Calculated properties

r2SCAN+rVV10 predicts that Ba4Ti3O10 in the Ruddlesden-Popper structure ((001) film at +2% biaxial strain, space group Fmm2) (remark: not checked against measurements) has an effective coordination number of Ti of 4.9, a largest displacement of Ti from its ideal site of 0.22 Å and a largest displacement of O from its ideal site of 0.10 Å.